According to r2SCAN meta-GGA, Y₄CoTe (Pnma, No. 62) has a shortest Y–Co bond length of 2.83 angstrom and a shortest Y–Te bond length of 3.17 angstrom.